Calculated properties

Within DFT-PBE, La3AlO in Pm-3m is found to have a cell volume per atom of 25.6 Å3/atom. PtThF6 in I41/a was studied in r2SCAN+rVV10, where its cell volume per atom equals 15.4 Å3/atom.